{"compound": "MoS₂", "system": "2D sheet, with -2.4% equibiaxial strain applied in the sheet plane", "method": "HSE06", "EA [eV]": 3.85}